crystal  space group  case  method  remark  result
α-quartz silica  -  Hf_Si–Hᵢ center, net magnetization 0 μB (q = +1), 1 μB (q = 0)  hybrid DFT (HSE06)  one charge is never the lowest (negative U)  transition level above valence band (+1/0) 5.72 eV; transition level below conduction band (+1/0) 2.10 eV
atomic H adsorbed on aminated monoclinic HfO2(001), with 3.8 bridging NH2 and 3.8 bridging OH per nm²  -  coverage 0.95 per nm²  rev-vdW-DF2//r2SCAN+rVV10  not checked against measurements; a self-trapped state could be lower; the gap nearly closes, so it's sensitive to the cell and method; the surface is metastable, as it has a lower form; a bond of the surface opens  adsorption energy (negative if bound) -0.85 eV; adsorption energy (against half a free H2 molecule) 1.58 eV
4H-silicon carbide  P6₃mc, #186  point defect Zn_C, Wyckoff 2b site, 4-fold coordinated by Si, mean neighbour distance 1.88 Å  DFT (r2SCAN)  the spin is unsure  unpaired electrons (charge +4) 0.0; unpaired electrons (charge +3) 1; unpaired electrons (charge -1) 1; unpaired electrons (charge -2) 0.0; local moment on the Zn atom (charge +3, in its PAW sphere) 0.17 μB; local moment on the Zn atom (charge -1, in its PAW sphere) 0.20 μB
bare W(110)  -  reaction Hf(OtBu)4 → C16H35HfO4* + H* (by C-H scission; Hf(OtBu)4 = tetrakis(tert-butoxo)hafnium) at a full inhibitor layer of (dimethylamino)trimethylsilane (bound by SiMe3(NMe2) → SiC5H14N* + ½ H2; 2.0 per nm²), less one molecule per cell,, 1.48 nm² cell  optB88-vdW//r2SCAN+rVV10  not checked against measurements  transition-state energy (relative to the separated reactants) -0.82 eV; activation barrier (from the adsorbed state) 0.81 eV; shift of the transition-state energy by the inhibitor (inhibited less uninhibited surface, each at its best site) 1.53 eV; reaction energy (from the separated reactants to the adsorbed products) -1.80 eV